LDA run on Ta3Be2Si (space group Cmcm), (112) surface finished: work function = 4.43 eV
r²SCAN run on CaPdAl6(112) surface (space group P4/mmm) finished: work function = 4.27 eV
GGA-PBEsol run on ScO (space group Fm-3m), (100) surface finished: work function = 2.12 eV
r²SCAN run on Th2MoN3(011) surface (space group Immm) finished: work function = 2.97 eV
r²SCAN run on Mn3FeZnAl3(110) surface (space group P4mm) finished: work function = 4.42 eV
r²SCAN run on MoPt5Si(111) surface (space group P4/mmm) finished: work function = 5.10 eV
r²SCAN run on ScTiPd2(211) surface (space group Fm-3m) finished: work function = 3.54 eV
r²SCAN run on RhPdP(210) surface (space group Pnma) finished: work function = 5.01 eV